r2SCAN ΔSCF on r2SCAN+rVV10 geometries gives a C atom (bonded to 3 H and Si; C-Si 1.84 Å; one of 2 alike) of intact adsorbed SiMe3(NMe2) on bare β-Si₃N₄ (101̄0) surface (coverage = 0.76/nm2) (remark: not checked against measurements; a bond of the surface opens) a C 1s binding energy shift vs. C bound to 3 H and Si in gas-phase DMATMS of 0.27 eV, an initial-state contribution to the C 1s core-level shift relative to C bonded to 3 H and Si in gas-phase SiMe3(NMe2) of 1.31 eV and a C 1s final-state shift relative to C bonded to 3 H and Si in gas-phase DMATMS of -1.04 eV.
r2SCAN ΔSCF on r2SCAN+rVV10 geometries gives a C atom (in C7H9O3Ru; bonded to 3 C and Ru) of the adsorbed product of the step O-Ru(EtCp)* + O3 → O-Ru(EtCpO3)* (earlier: Ru(EtCp)(dmpd) binds at O-H and loses dmpd as Hdmpd; dmpd = 2,4-dimethylpentadienyl) on low-cristobalite SiO₂ (101) facet terminated by single silanols at 4.9/nm² (coverage = 0.61/nm2) (remark: not checked against measurements; the product may have lower forms) a core-level C 1s binding-energy shift (relative to C bonded to 3 C and Ru in gaseous Ru(EtCp)(dmpd), 1.42, 1.43, 1.50 and 2.23 Å from its heavy neighbours) of 0.05 eV, an initial-state part of the C 1s shift (relative to C bonded to 3 C and Ru in gaseous Ru(EtCp)(dmpd), 1.42, 1.43, 1.50 and 2.23 Å from its heavy neighbours) of 0.62 eV and a final-state (screening) part of the C 1s shift (relative to C bonded to 3 C and Ru in gaseous Ru(EtCp)(dmpd), 1.42, 1.43, 1.50 and 2.23 Å from its heavy neighbours) of -0.57 eV.
RPBE ΔSCF on r2SCAN+rVV10 geometries gives a C atom (in C14H17Ru; bonded to H, 2 C and Ru; one of 4 alike) of reacted Ru(EtCp)2 (split into C14H17Ru (on Al and Ru) and H (on Ru)) on bare (110) face of RuAl (coverage = 1.00/nm2) (remark: not checked against measurements; other products may be lower) a core-level C 1s binding-energy shift (relative to C bonded to H, 2 C and Ru in gaseous Ru(EtCp)2, a weighted mean over 8 such atoms, after adding the adsorbate-free surface's work function) of -1.04 eV.
PBEsol ΔSCF on r2SCAN+rVV10 geometries predicts that a C atom (bonded to 2 H, C and Si) of intact adsorbed Si(nPr)(OMe)3 on hydroxylated anatase TiO2(001), with 4.7 terminal OH per nm² (coverage 0.78 per nm²) (remark: not checked against measurements; the real surface's full reconstruction is left out) has a core-level C 1s binding-energy shift (relative to C bonded to 2 H, C and Si in gaseous Si(nPr)(OMe)3) of -0.36 eV.
HSE06 ΔSCF on r2SCAN+rVV10 geometries predicts that a C atom (in C9H21O3Ti; bonded to 3 H and C; one of 6 alike) of the adsorbed product of the step O-H* + Ti(OiPr)4 → O-Ti(OiPr)3* + iPrOH on OH-terminated m-ZrO₂(001) (7.5 bridging OH nm⁻²) (coverage = 0.93/nm2) (remark: not checked against measurements; the product may have lower forms) has a core-level C 1s binding-energy shift (relative to C bonded to 3 H and C in gaseous Ti(OiPr)4) of -0.44 eV.
RPBE ΔSCF on r2SCAN+rVV10 geometries gives a C atom (in C2H6Al; bonded to 3 H and Al; one of 2 alike) of the adsorbed product of the step AlMe3 → AlMe2* + Me* on bare TiN(100) (coverage 0.86 per nm²) (remark: not checked against measurements; the program warned about the relaxation's electronic state; the product may have lower forms) a ΔBE(C 1s) vs. C bonded to 3 H and Al in AlMe3(g) (adsorbate-free surface work function added) of -2.61 eV.
HSE06 ΔSCF on r2SCAN+rVV10 geometries predicts that a C atom (bonded to 3 H and Al; one of 2 alike) of intact adsorbed AlMe2Cl on AlN (101̄0) face with all top aluminum sites singly occupied by OH and all top nitrogen sites singly occupied by hydrogen (coverage = 1.08/nm2) (remark: not checked against measurements; the surface is metastable, as it has a lower form) has a C 1s binding energy shift relative to C bonded to 3 H and Al in gas-phase AlMe2Cl of -2.06 eV.
r2SCAN ΔSCF on r2SCAN+rVV10 geometries predicts that a C atom (in C8H24N4Ta; bonded to 3 H and N; one of 8 alike) of the adsorbed product of the step O-H* + Ta(NMe2)5 → O-Ta(NMe2)4* + HNMe2 on hydroxylated w-ZnO(0001) with a bridging OH coverage of 5.6 nm⁻² (coverage = 0.92/nm2) (remark: not checked against measurements; the slab has an unscreened polarization field; the product may have lower forms) has a C 1s binding energy shift with respect to C bonded to 3 H and N in gaseous pentakis(dimethylamido)tantalum of -2.38 eV, an initial-state part of the C 1s shift (relative to C bonded to 3 H and N in gaseous Ta(NMe2)5) of -1.32 eV and a final-state (screening) part of the C 1s shift (relative to C bonded to 3 H and N in gaseous Ta(NMe2)5) of -1.06 eV.
HSE06 ΔSCF on r2SCAN geometries gives cadmium replacing silicon in 4H-silicon carbide (4H polytype, charge -2, on the Si site with 4 C at 1.88 to 1.89 Å, atom: C with 3 Si at 1.81 Å and 1 Cd at 2.15 Å, 2.2 Å from the defect) (remark: such values missed their lab check) a ΔE_B(C 1s) relative to the same site in the perfect lattice of -1.78 eV and a C 1s core-level shift with respect to the site-averaged pristine bulk value of -1.76 eV.
HSE06 ΔSCF on r2SCAN+rVV10 geometries predicts that a C atom (bonded to 3 H and C; 5.2 Å above the adsorbate-free surface's top heavy atom; one of 3 alike) of intact adsorbed Hf(NEtMe)4 on amorphous Al₂O₃ with 7.2 OH groups/nm² (coverage = 0.45/nm2) (remark: not checked against measurements; one small patch, and a learned potential made the glass; the surface is metastable, as it has a lower form; at best metastable, as a reacted form is lower) has a C 1s binding energy shift relative to C bonded to 3 H and one C in gas-phase Hf(NEtMe)4 of 0.01 eV.
HSE06 ΔSCF on r2SCAN+rVV10 geometries gives a C atom (in C12H33HfN4; bonded to 3 H and C; one of 4 alike) of reacted Hf(NEtMe)4 (turned into C12H33HfN4 (with H from the slab, on Hf and O)) on hydroxyl-covered m-HfO₂(1̄11) with terminal OH at 2.3/nm², bridging OH at 2.3/nm² and H₂O at 2.3/nm² (coverage = 0.76/nm2) (remark: not checked against measurements; other products may be lower) a C 1s binding energy shift relative to C bonded to 3 H and one C in gas-phase Hf(NEtMe)4 of -0.35 eV.